Crystal & Case & Theory & Remark & Result \\
\hline
Si(100)-2×1 with the dangling bond of every dimer atom saturated by one H & etch step (*Si)2(*SiH)Si(NH2) + HCl(g) → (*Si)2SiCl(NH2) + *SiH2 (HCl breaking the Si-Si dimer bond), simulation box with 1.18 nm² in-plane area & r2SCAN+rVV10 & this method missed its lab check on barriers; a higher saddle may lie on the way; a proton is already shared or passed in the adsorbed state & E$_{act}$ (adsorbed reactants → TS) 1.39 eV \\
NH$_2$/H-terminated AlN(10$\bar{1}$0) (one NH$_2$ per surface Al, one H per surface N) & reaction N-AlMeCl* + NH2 → N-AlMe(NH2)* + Cl (ligand's substitution by a radical; following N-H* + AlMe2Cl → N-AlMeCl* + CH4; the grafted Al is bonded to one N and one NH2 of the surface), simulation box cross-sectional area: 0.93 nm2 & HSE06-D3(BJ)//r2SCAN+rVV10 & not checked against measurements & E$_{act}$ (adsorbed reactants → TS) 0.73 eV; TS energy relative to isolated reactants 0.53 eV; reverse energy barrier from the product state before desorption 1.00 eV; overall barrier E$_b$ (biggest climb from any state to a downstream state, up to and including desorption) 1.28 eV \\
clean GaAs(111)A-(2×2) surface & reaction H2O(g) → OH* + H* (dissociative adsorption; OH goes to the Ga atom and H to the As atom) at two bonded surface atoms (bare Ga and bare As), slab model with a 1.66 nm² lateral cell & r2SCAN+rVV10 & this method missed its lab check on barriers & barrier height referenced to the adsorbed state 1.25 eV; E$_{TS}$ relative to separated reactants 0.72 eV; reverse barrier 0.97 eV \\
α-cristobalite SiO2(101) with 4.9 single silanols per nm² & reaction O-Cr(acac)2* + H2O → O-Cr(OH)(acac)* + Hacac (co-reactant's ligand exchange; following O-H* + Cr(acac)3 → O-Cr(acac)2* + Hacac; the grafted Cr is bonded to one O and one OH of the surface), 1.63 nm² cell & HSE06-D3(BJ)//r2SCAN+rVV10 & r2SCAN+rVV10 missed its lab check on barriers; a lower path may exist; the saddle may be that of another motion & barrier height referenced to the adsorbed state 1.17 eV; E$_{TS}$ relative to separated reactants 0.34 eV; energy barrier of the reverse surface reaction, from adsorbed products 0.06 eV \\
clean InAs(001) beta2(2x4) & reaction Ga(CH3)3(g) → Ga(CH3)2* + CH3* (dissociative adsorption) at the two atoms of one dimer (bare As and bare As), top dimer, 2.96 nm² surface cell & r2SCAN+rVV10 & this method missed its lab check on barriers & barrier height referenced to the adsorbed state 1.24 eV; E$_{TS}$ relative to separated reactants 0.53 eV; reverse barrier 1.86 eV; overall activation energy, largest rise from any state to a later one 1.24 eV \\
hydroxylated monoclinic HfO2(-111), with 2.3 terminal OH and 2.3 bridging OH per nm² & reaction O-H* + ZrBr4 → O-ZrBr3* + HBr (first ligand exchange), 1.31 nm² cell & RPBE//r2SCAN+rVV10 & r2SCAN+rVV10 missed its lab check on barriers; a barrierless path may exist; a higher saddle may lie on the way; a lower path may exist; other bonds change too & E$_{act}$ (adsorbed reactants → TS) 0.64 eV; TS energy relative to isolated reactants 0.27 eV; reverse energy barrier from the product state before desorption 0.31 eV \\
otherwise clean Si(001)-2×1, with one C atom in the nearest like top site that isn't bonded to the site & reaction SiH3* → SiH2* + H* (decomposition of an adsorbed fragment; the group's H moves to a surface Si atom that is three or more bonds from its site) at the two atoms of one dimer (Si-SiH3 and Si-H), 2.36 nm² cell & r2SCAN+rVV10 & this method missed its lab check on barriers; a bare dimer is flat rather than buckled in some state; a lower path may exist; a spin crossing wasn't calculated; a structure isn't fully relaxed; its electronic state is in doubt & energy barrier 0.90 eV; reverse barrier 0.40 eV \\
amorphous Hf2Si2O5N2 & reaction Si-N + HBr → Si-Br + H-N of one molecule with one Si-N bond, at the bond with the lowest transition state found & r2SCAN+rVV10 & barely checked against measurements; a learned potential made the glass; probably about 0.2 eV too low, to judge by coupled cluster on molecules; the search is unsure in glasses with a metal; the molecule may have easier ways to react; the attacked bond doesn't fully break; a higher saddle may lie on the way; includes the molecule's move from another atom, where it may react more easily & energy barrier relative to the most stable pre-reaction complex at the bond 0.41 eV \\
HfF4(100) & ligand transfer F* + BCl3 → Cl* + BFCl2, which hands Cl to a top Hf atom (originally bonded to 6 F; already with 2 Cl in place of as many F), 1.52 nm² cell & RPBE//r2SCAN+rVV10 & r2SCAN+rVV10 missed its lab check on barriers; other bonds change too & E(TS) − E(adsorbed state) 1.42 eV; transition state energy with respect to the separated reactants 1.67 eV; transition-state energy relative to the adsorbed products 0.70 eV; largest cumulative energy rise from any state to a later one on the reaction and desorption pathway 1.67 eV \\
H-terminated Ge(111) (one H per surface Ge atom) & etch step (*Ge)GeH(OH)2 → *GeH + Ge(OH)2(g) (Ge(OH)2 leaving), simulation box with 1.25 nm² in-plane area & HSE06-D3(BJ)//r2SCAN+rVV10 with a CCSD(T) cluster correction & r2SCAN+rVV10 missed its lab check on barriers & activation energy E$_a$ 2.09 eV; backward activation energy E$_a$,b (adsorbed products as reference) 1.42 eV \\
β-Si3N4(0001) with 6.0 NH2 and 6.0 NH per nm² & reaction Si-N-H* + AlCl3 → Si-N-AlCl2* + HCl (next cycle's ligand exchange; following N-H* + SiCl4 → N-SiCl3* + HCl and then N-SiCl3* + NH3 → N-SiCl2(NH2)* + HCl and then N-SiCl2(NH2)* + NH3 → N-SiCl(NH2)2* + HCl and then N-SiCl(NH2)2* + NH3 → N-Si(NH2)3* + HCl; the grafted Si is bonded to one NH of the surface), 1.50 nm² cell & HSE06-D3(BJ)//r2SCAN+rVV10 with a CCSD(T) cluster correction & r2SCAN+rVV10 missed its lab check on barriers & E$_{act}$ (adsorbed reactants → TS) 0.92 eV; TS energy relative to isolated reactants -1.60 eV; reverse energy barrier from the product state before desorption 0.13 eV; overall barrier E$_b$ (biggest climb from any state to a downstream state, up to and including desorption) 1.05 eV \\
(110) surface of diamond covered with hydrogen except at the reaction site & reaction H(g) + NH2* → NH* + H2(g) (abstraction by a radical) at a surface C atom, neighbouring C site occupied by H, cell area 1.07 nm² & HSE06-D3(BJ)//r2SCAN+rVV10 & r2SCAN+rVV10 missed its lab check on barriers & barrier height referenced to the adsorbed state 0.18 eV; E$_{TS}$ relative to separated reactants 0.15 eV; energy barrier of the reverse surface reaction, from adsorbed products 0.54 eV; max(E$_j$ − E$_i$) over all states i and later states j of the reaction path, including the desorbed state 0.18 eV \\
hydroxylated Al$_2$O$_3$(0001) of the α phase, with 15.3 bridging OH groups per nm² & reaction O-H* + SnMe(NMe2)3 → O-SnMe(NMe2)2* + HNMe2 (first ligand exchange), simulation box cross-sectional area: 1.37 nm2 & HSE06-D3(BJ)//r2SCAN+rVV10 & r2SCAN+rVV10 missed its lab check on barriers & E$_{act}$ (adsorbed reactants → TS) 0.78 eV; TS energy relative to isolated reactants -0.46 eV; reverse energy barrier from the product state before desorption 0.01 eV \\
α-AlF3(01-12) at its fivefold site & ligand transfer F* + In(CH3)3 → CH3* + InF(CH3)2, which hands CH3 to a top Al atom (originally bonded to 5 F), 1.92 nm² cell & ωB97M-V//r2SCAN+rVV10 & r2SCAN+rVV10 missed its lab check on barriers; a lower path may exist & E(TS) − E(adsorbed state) 0.46 eV; transition state energy with respect to the separated reactants -1.31 eV; transition-state energy relative to the adsorbed products 0.00 eV; largest cumulative energy rise from any state to a later one on the reaction and desorption pathway 3.30 eV \\
hydroxylated Y$_2$O$_3$ (bixbyite) (111), 3.1 bridging OH/nm^2 & reaction O-H* + Y(MeCp)3 → O-Y(MeCp)2* + MeCpH (first ligand exchange), slab model with a 1.94 nm² lateral cell & rev-vdW-DF2//r2SCAN+rVV10 & r2SCAN+rVV10 missed its lab check on barriers; a higher saddle may lie on the way & barrier height referenced to the adsorbed state 0.96 eV; E$_{TS}$ relative to separated reactants -0.34 eV; energy barrier of the reverse surface reaction, from adsorbed products 0.58 eV \\
TeO$_2$ glass & reaction Te-O + NH3 → Te-NH2 + H-O of one molecule with one Te-O bond, for one 2.12 Å Te–O bond selected for low product energy, attacked Te coordinated by 4 O, leaving O by 2 Te, Te–O–Te angle 141° & r2SCAN on r2SCAN+rVV10 geometries & barely checked against measurements; a learned potential made the glass; other bonds change too; probably about 0.2 eV too low, to judge by coupled cluster on molecules; the highest of 2 saddles & energy barrier relative to the most stable pre-reaction complex at the bond 0.05 eV \\